DFT results

## RuAl₂ (I4/mmm)
PBEsol+DMFT results
highest long-lived on-site d-electron moment in the paramagnetic (PM) phase: 0.038 μ_B
largest instantaneous d-shell moment m_inst: 1.383 μ_B
effective mass enhancement: 1.093

## CrRh₆Sn (P4/mmm)
PBEsol+DMFT results
highest long-lived on-site d-electron moment in the paramagnetic (PM) phase: 1.158 μ_B
largest instantaneous d-shell moment m_inst: 2.422 μ_B

## Mg2Ni3As (P63/mmc)
PBEsol+DMFT results
highest long-lived on-site d-electron moment in the paramagnetic (PM) phase: 0.075 μ_B
largest instantaneous d-shell moment m_inst: 0.953 μ_B
effective mass enhancement: 1.357

## Mg₃RhAg₂, thin film exposing the (101) face, thickness ≈ 9 Å, indices referred to the ordered cell, Au substituted for the outermost Ag
PBEsol+DMFT results
highest long-lived on-site d-electron moment in the paramagnetic (PM) phase: 0.055 μ_B
largest instantaneous d-shell moment m_inst: 0.944 μ_B
effective mass enhancement: 1.040